Calculated properties

formula; symmetry; system; functional; energy of formation [eV]
MgCdZn2S4; P3m1; neutral S vacancy (V_S) (next to 1 Cd and 3 Zn), 32-atom supercell, referenced to the pure elements; PBE; 3.12
GeSb2Te4; R-3m; neutral Te vacancy (V_Te) (next to 3 Sb and 3 Te), 28-atom supercell, referenced to the pure elements; PBEsol; 0.69